Computed values

compound & symmetry & case & functional & median mean free path of heat-carrying phonons [nm] & median velocity of the phonons responsible for heat conduction [km/s] & median phonon scattering time for heat-carrying modes [ps] \\
\hline
Sr$_3$TaP$_3$O & Pnma & at 600 K & r2SCAN+rVV10 & 26 & 2.3 & 9.5 \\
Er3GaS6 & Cmc21 & at 600 K & r2SCAN & 29 & 2.4 & 12 \\
BaP & Pbca & at 600 K & r2SCAN+rVV10 & 12 & 1.8 & 6.6 \\
2H-copper indium oxide & P6$_3$/mmc & at 600 K & r2SCAN & 71 & 2.8 & 20 \\
2H-copper scandium oxide & P6$_3$/mmc & at 600 K & r2SCAN & 31 & 4.1 & 10 \\
La6RhO12 & R-3 & at 600 K & r2SCAN & 25 & 2.7 & 7.3 \\
Ba$_3$HfZr$_2$O$_9$ & P-3m1 & at 600 K & r2SCAN & 1.9 & 3.1 & 0.80 \\
NaPrO$_2$ & I4$_1$/amd & at 300 K & r2SCAN & 54 & 2.8 & 14 \\
Cu$_2$HgSiSe$_4$ & Pmn2$_1$ & at 300 K & r2SCAN & 64 & 1.7 & 37 \\
CaMnSiO4 & Pnma & at 300 K & r2SCAN+U & 34 & 3.4 & 8.8 \\
chromous bromide (CrBr$_2$) & C2/m & at 300 K & r2SCAN+U+rVV10 & 20 & 2.0 & 9.0 \\
Pb$_2$YSbO$_6$ & C2/c & at 300 K & r2SCAN & 11 & 2.1 & 6.5 \\
PtGaCrO6 & P42nm & at 300 K & r2SCAN & 84 & 3.7 & 19 \\
K$_3$AuSe$_2$ & R-3c & at 300 K & r2SCAN+rVV10 & 28 & 1.4 & 18 \\
Mg$_6$ZrS$_8$ & Fm-3m & at 600 K & r2SCAN & 9.5 & 3.3 & 2.5 \\
CoMnCr4S8 & F-43m & at 300 K & r2SCAN & 190 & 3.2 & 41 \\